DFT (r2SCAN) gives BeZnGe2As4 (I-4) (-0.5% uniaxial strain parallel to [110]) an E_strain of 0.214 meV/atom and an axial stress under uniaxial loading (tensile positive) of -0.652 GPa.
PET-OMat-S (machine-learned potential) gives InGaB2N4 (I-42m) (+1.6% axial strain along [001] at fixed cross-section) an E_strain of 3.016 meV/atom and an axial stress under uniaxial loading (tensile positive) of 6.500 GPa.
hybrid DFT (HSE06) gives LaNi2Ga (R-3m) a density of states within about 0.2 eV of the Fermi energy of 0.523 states/eV per atom, a mean magnitude of the group velocity on the Fermi surface of 5.108 10⁵ m/s, a polycrystalline shear modulus in the Voigt-Reuss-Hill approximation of 33.59 GPa, a Young's modulus (Voigt–Reuss–Hill average) of 89.71 GPa, an elastic constant C11 of 169.0 GPa and an elastic constant C12 of 69.86 GPa.
DFT-LDA predicts that Ta2NbWO6 (R3) (remark: doubtful: it includes the strain energy of another functional's geometry) has a formation enthalpy of -2.35 eV atom⁻¹.
hybrid DFT (HSE06) gives La2PdAgGe2 (P-6m2) a theoretical E_g of 0.00 eV.
hybrid DFT (HSE06) predicts that GaAl3N3As (P3m1) has a density of states within about 0.2 eV of the Fermi energy of 0.050 states/eV per atom.
DFT (r2SCAN) gives Hf5VPd4 (Cmmm) an average volume per atom of 18.4 Å^3/atom.
HISS gives Na5H4F (R-3m) a theoretical minimum direct band gap of 5.983 eV.
hybrid DFT (HSE06) gives CrNi4 (I4/m) a theoretical E_g of 0.00 eV.
r2SCAN+D4 gives ordered In0.5Ga0.5N (Cm) a formation enthalpy of -0.37 eV atom⁻¹.
DFT-LDA gives Al2Ga2P2BiSb (Pmm2) a density of states within about 0.2 eV of the Fermi energy of 0.029 states/eV per atom, a polycrystalline shear modulus in the Voigt-Reuss-Hill approximation of 37.99 GPa, a Young's modulus (Voigt–Reuss–Hill average) of 95.69 GPa, a Poisson's ratio (Voigt–Reuss–Hill average) of 0.260, a polycrystalline longitudinal elastic wave velocity v_l of 4.826 km/s and an isotropic aggregate V_S of 2.750 km/s.
hybrid DFT (HSE06) predicts that Mg2Sc6O (Fm-3m) (remark: doubtful: it includes the strain energy of another functional's geometry) has a formation enthalpy of -0.67 eV atom⁻¹.
r2SCAN+SOC gives FeNi4 (Immm) (+3% equibiaxial strain in (100)) a density of states within about 0.2 eV of the Fermi energy of 0.957 states/eV per atom, a maximum spin magnetic moment on a single atom of 3.057 μB and a largest magnitude of the atomic orbital moment μ_L of 0.058 μB.
MACE-MPA-0 (machine-learned potential) predicts that Fe3PtNi2 (Cmmm) has an average volume per atom of 12.3 Å^3/atom.
DFT (r2SCAN) predicts that Rb2MgZn2Se4 (C2/m) has an average volume per atom of 26.6 Å^3/atom.
hybrid DFT (HSE06) predicts that barium tritelluride (BaTe3) (C2/m) has a theoretical E_g of 0.00 eV.